First-principles data

| formula | symmetry | theory | result |
|---|---|---|---|
| Ga1 Rb1 Se2 | C2/c, #15 | r2SCAN meta-GGA | calculated density 4.29 g/cm³; formation energy ΔEcp relative to the most competing phases -69 meV/atom; atomization energy per atom 3.31 eV/atom |
| Be4 Mg1 Rh2 | I4/mmm, #139 | DFT (PBE) | calculated density 5.55 g/cm³; formation energy ΔEcp relative to the most competing phases 57 meV/atom; atomization energy per atom 4.37 eV/atom; DOS at the Fermi level 0.28 per eV per atom |
| W2MoO2Br11 | P1 | r2SCAN+rVV10 | calculated density 4.96 g/cm³; formation energy ΔEcp relative to the most competing phases 21 meV/atom; atomization energy per atom 3.72 eV/atom |
| Ge1 Se2 Sn1 | R3m, #160 | DFT (PBE) | calculated density 5.59 g/cm³; formation energy ΔEcp relative to the most competing phases 15 meV/atom; atomization energy per atom 3.35 eV/atom |